r2SCAN+rVV10 run on bilayer with ZrS2 below and SnSSe above, AbC BaC stacking, SnSSe layered S-Sn-Se from the bottom, sites lettered from the bottom, anions in capitals, strained to a common lattice (remark: not checked against measurements) finished: energy relative to AbC AcB stacking = 9.57 meV per unit cell, interlayer spacing between the facing atomic planes = 3.083 Å, electrostatic potential step (vacuum above minus below) = 273.4 mV, interlayer shear mode of rigid layers = 15.2 cm-1, interlayer breathing mode of rigid layers = 33.1 cm-1, electron transfer from the lower layer to the upper = 1.12 ×10¹² cm⁻²